## SbGaN2 [P-3m1]
r2SCAN meta-GGA results
N(E) within ~0.4 eV of EF: 0.170 states/eV per atom
single-crystal elastic constant C11: 292.1 GPa
single-crystal elastic constant C12: 135.8 GPa
single-crystal elastic constant C13: 6.56 GPa
single-crystal elastic constant C33: 31.90 GPa
single-crystal elastic constant C44: -2.17 GPa

## magnesium cadmium zinc selenide MgCdZn4Se6 [Cm]
r2SCAN meta-GGA results
theoretical smallest direct gap: 1.934 eV

## Zr-Nb-Zn compound ZrNbZn6 [Amm2]
PET-MAD-S 1.6 (machine-learned potential) results
volume per atom: 16 Å³/atom

## Nb-Ga compound NbGa [Pnma]
HSE06 hybrid DFT results
theoretical band-gap energy: 0.0 eV